First-principles data

According to DFT-HSE06, a random substitutional alloy of Mg0.367Cd0.633CN2 [R-3m] has a theoretical energy gap of 3.89 eV.

According to r²SCAN+rVV10, LiC12 [P6/mmm] has an E_exfol of 28.9 meV/Å^2, an energy per atom required to isolate a layer from the bulk of 35 meV/atom, a Fermi-level DOS of the isolated layer of 0.17 per eV per atom, a single-layer work function Φ of 3.29 eV and an out-of-plane distance between a layer's outermost nuclei of 3.69 Å.

According to DFT-r2SCAN, MnZrSi2 (103) [Immm] (outermost layer half a plane of ZrSi2, subsurface half a plane of Mn, half a plane of ZrSi2 and 2 Si) has an azimuthally averaged tensile surface stress of 1.1 N/m.

At the r²SCAN+rVV10 level, the (10-14) surface of As2Te2S [R-3m] (ending in As over Te) shows a change in distance of the outermost As atoms from the slab midplane on relaxation of -0.42 Å.

At the r²SCAN+rVV10 with HSE06 band edges level, Mg vacancy in Mg2Cd2TeSe3 [C2] (in the growth that favours it most) (remark: further charges may be stable) shows an energy of formation for net charge +4 with the electron chemical potential at the VBM of 1.55 eV, an energy of formation for net charge +3 with the electron chemical potential at the VBM of 1.11 eV, an energy of formation for net charge +2 with the electron chemical potential at the VBM of 1.02 eV, an energy of formation for net charge 0 with the electron chemical potential at the VBM of 2.27 eV, an energy of formation for net charge -1 with the electron chemical potential at the VBM of 2.89 eV and an energy of formation for net charge -2 with the electron chemical potential at the VBM of 4.33 eV.

At the DFT-r2SCAN level, DyPS4 (213) [I41/acd] (outermost layer S (out of PS), subsurface 2 S, S, 2 S, 2 Dy, P (out of PS) and P3S3, from the bulk band edges) (remark: 4f levels left out) shows an E_vac − E_VBM of 6.73 eV.

At the DFT-HSE06 level, iridium substituting for gallium (Ir(Ga)) in monoclinic gallia (atomic position 4i: 0.34, 0, 0.19) shows a full width at half maximum of the emission band at 300 K for hole capture at charge 0 of 0.59 eV.

According to DFT-HSE06, phosphorus substituting for sulfur (P(S)) in boron disulfide [P21/c] (crystallographic site 4e, x/a = 0.39, y/b = 0.74, z/c = 0.78) has a (0/+) donor level above the valence band of 0.50 eV, a (0/+) donor level below the conduction band of 2.77 eV, a (-/0) acceptor level above the valence band of 2.07 eV and a (-/0) acceptor level below the conduction band of 1.20 eV.

According to DFT-HSE06, Ca on Ac's site in CaAcAgTe3 [P21/m] has a (-/0) acceptor level above the valence band of 0.04 eV and a (-/0) acceptor level below the conduction band of 1.44 eV.

According to DFT-r2SCAN, germanium (100) (outermost layer Ge, subsurface Ge) has a surface LUMO depth below the bulk conduction band minimum of 0.27 eV and an azimuthally averaged tensile surface stress of 0.4 N/m.

At the RPA+ on HSE06's orbitals level, interstitial zinc (Zn(i)) diffusion in cadmium(II) telluride (q=+2) (remark: this method missed its lab check) shows a barrier to long-range migration in 3D of 0.77 eV.

According to DFT-HSE06, aluminum substituting for zinc (Al(Zn)) in ordered Cd0.8Zn0.2Se [R3m] has a (0/+) donor level above the valence band of 1.55 eV and a (0/+) donor level below the conduction band of 0.02 eV.